DFT results

1. K2LiCrF6 [Fm-3m], Na substituting for K, 1 in 8: PBEsol+DMFT largest screened d-shell local moment in the paramagnetic phase 2.929 μ_B, maximum instantaneous local moment of a d shell 3.013 μ_B
2. La6RhCo2 [P-31m]: GGA-PBEsol D(E) averaged from about 0.2 eV below to about 0.2 eV above EF 1.067 states/eV per atom, polycrystalline shear modulus in the Voigt-Reuss-Hill approximation 11.08 GPa, E_Hill 28.87 GPa, elastic stiffness constant C11 50.24 GPa, elastic stiffness constant C12 18.49 GPa, elastic stiffness constant C13 13.15 GPa
3. Sr2CaAu [Cmcm], Y substituting for Ca, 1 in 6: GGA-PBEsol ΔE_sub 0.50 eV
4. alpha-MoB₂ [P6/mmm, #191]: DFT-LDA D(E) averaged from about 0.4 eV below to about 0.4 eV above EF 0.502 states/eV per atom
5. Mg₂HfO₄ [C2/m, #12]: HSE formation energy from the elements -3.17 eV per atom
6. NiBi₂O₆ [P4₂/mnm, #136]: GAM D(E) averaged from about 0.4 eV below to about 0.4 eV above EF 0.343 states/eV per atom, DOS spin polarization near EF -58.99 %, maximum spin magnetic moment on a single atom 1.551 μ_B
7. D022 VPt₃ [I4/mmm, #139], Fe on the vanadium site, 1/9 substitution: r²SCAN lattice parameter a 3.866 Å, c 7.881 Å, doped-site bond distance d_avg, averaged over the 12 nearest neighbours 2.764 Å, volumetric strain based on volume per atom -0.067 %
8. Ni₆Zn₂C [Fm3̄m, #225], (111)-oriented surface, 16.6 Å slab: r²SCAN+rVV10 work function φ 5.31 eV
9. La7Bi2SbN2 [I4/mmm], neutral La vacancy (site 1 of 3), 24-atom cell, from the pure elements: GGA-PBEsol formation energy E_f 0.74 eV
10. ordered ZrS₁.₂₅Se₀.₂₅Te₀.₅ [Pm, #6], N on the S site (site 5 of 5), 1/15 substitution: r²SCAN D(E) averaged from about 0.4 eV below to about 0.4 eV above EF 0.133 states/eV per atom
11. Pt2SSe3, sheet: mTASK E_vac − E_CBM 3.94 eV
12. Zr₃Ta₃Ir₂ [R32, #155]: DFT-LDA (remark: doubtful: it includes the strain energy of another functional's geometry) formation energy from the elements -0.40 eV per atom
13. Fr₂ScInBr₆ [Fm3̄m, #225], Zn on the In site, 1/4 substitution: DD-RSH-CAM total magnetic moment per cell 1 μ_B, maximum spin magnetic moment on a single atom 0.402 μ_B
14. MgCN₂ [R3̄m, #166], Rh on the Mg site, 1/16 substitution: r²SCAN total magnetic moment per cell 0.999 μ_B, maximum spin magnetic moment on a single atom 0.704 μ_B
15. Ge3Si [R3m], Pb substituting for Ge (site 4 of 12), 1 in 36: GGA-PBEsol (remark: doubtful: it relaxed to a cell whose proportions differ from the given one's by over 8%) computed widest band gap in the vicinity of the Fermi level 0.279 eV, computed gap between the highest occupied and lowest unoccupied levels 0.279 eV
16. NbSn₄S₆Se₄ [P3m1, #156]: rVV10 D(E) averaged from about 0.4 eV below to about 0.4 eV above EF 0.231 states/eV per atom
17. TeSe₂ [R3̄m, #166], sheet, 5-layer stack: PET-OMat-S+D3(BJ) (machine-learned potential) cleavage energy 0.33 J/m^2
18. BaAgHgGa₃ [P6₃/mmc, #194]: r²SCAN computed electronic band gap 0.00 eV
19. BaSrInGaO5 [Cm]: B3LYP computed electronic band gap 3.39 eV
20. Cu₃AsS₄ [P4̄3m, #215], Au on the As site, 1/4 substitution: r²SCAN lattice parameter a 5.266 Å, doped-site bond distance d_avg, averaged over the 4 nearest neighbours 2.421 Å, volumetric strain based on volume per atom 0.391 %
21. 4H-SiC [P63mc], As substituting for C (site 2 of 2), 6.25% As: r²SCAN lattice parameter a 3.123 Å, c 10.24 Å, doped-site bond distance d_avg, averaged over the 4 nearest neighbours 2.222 Å, volumetric strain based on volume per atom 4.712 %
22. Zr₂O [Pnnm, #58]: SCAN+rVV10 D(E) averaged from about 0.4 eV below to about 0.4 eV above EF 0.457 states/eV per atom
23. NiCu₃ [P4/mmm, #123]: DFT-LDA D(E) averaged from about 0.4 eV below to about 0.4 eV above EF 0.755 states/eV per atom
24. Zn₆S₂Te₃Se [P1, #1]: r²SCAN atomic volume 24.3 Å3/atom